TiZrC2 in #123 was studied in revPBE, where its elastic Debye temperature θ_D equals 772.3 K.